Within DFT (PBE), rhombohedral InAlO3 (space group R3c) is found to have a frequency of the lowest Γ-point optical mode (negative values denote imaginary frequencies) of 140.1 cm-1.
trigonal Ta2W3MoN6 (space group P3m1) was studied in PET-OMat-S (machine-learned potential), where its frequency of the lowest Γ-point optical mode (negative values denote imaginary frequencies) equals 29.90 cm-1.
InBN2 (space group P-6m2) was studied in DFT-LDA, where its frequency of the lowest Γ-point optical mode (negative values denote imaginary frequencies) equals -304.3 cm-1.
orthorhombic SrCaNb2O6 (space group Imm2) was studied in SevenNet-l3i5 (machine-learned potential), where its frequency of the lowest Γ-point optical mode (negative values denote imaginary frequencies) equals 47.75 cm-1.
CuPt-ordered InGaAs2 (space group R3m) was studied in DFT (PBEsol), where its frequency of the lowest Γ-point optical mode (negative values denote imaginary frequencies) equals 47.09 cm-1.
tetragonal SiSe2 (silicon diselenide) (space group I-42d) (on the lattice of SiS2) was studied in DFT (PBEsol), where its frequency of the lowest Γ-point optical mode (negative values denote imaginary frequencies) equals 84.69 cm-1.
trigonal MoSSe (space group P3m1) was studied in rev-vdW-DF2, where its frequency of the lowest Γ-point optical mode (negative values denote imaginary frequencies) equals 152.4 cm-1.
Within DFT (PBE), CsCl-type nickel monoaluminide (+0.5% biaxial strain in the (001) plane) is found to have a frequency of the lowest Γ-point optical mode (negative values denote imaginary frequencies) of 288.0 cm-1.
Within PET-OMAD-S (machine-learned potential), tetragonal Ni2NH (space group P-4m2) is found to have a frequency of the lowest Γ-point optical mode (negative values denote imaginary frequencies) of 157.3 cm-1.
Within PET-OMAD-S (machine-learned potential), orthorhombic YScAlN3 (space group Imm2) is found to have a frequency of the lowest Γ-point optical mode (negative values denote imaginary frequencies) of -213.8 cm-1.
Within r2SCAN+rVV10, trigonal CdPbS2 (space group P3m1) (on the lattice of CdHgS2) is found to have a frequency of the lowest Γ-point optical mode (negative values denote imaginary frequencies) of -38.72 cm-1.
monoclinic AuLiTe4 (space group P2/c) was studied in MACE-MPA-0 (machine-learned potential), where its frequency of the lowest Γ-point optical mode (negative values denote imaginary frequencies) equals 37.30 cm-1.
Within BLYP, hexagonal Au2VCS (space group P-6m2) is found to have a frequency of the lowest Γ-point optical mode (negative values denote imaginary frequencies) of -302.5 cm-1.
trigonal Au2ScGaS4 (space group P-3m1) was studied in DFT (PBE), where its frequency of the lowest Γ-point optical mode (negative values denote imaginary frequencies) equals 24.02 cm-1.
Within PET-OMat-S (machine-learned potential), hexagonal AuCuSn2 (space group P-6m2) is found to have a frequency of the lowest Γ-point optical mode (negative values denote imaginary frequencies) of 42.98 cm-1.
Within revPBE+D3(BJ), berndtite (tin disulfide) (space group P-3m1) is found to have a frequency of the lowest Γ-point optical mode (negative values denote imaginary frequencies) of 208.0 cm-1.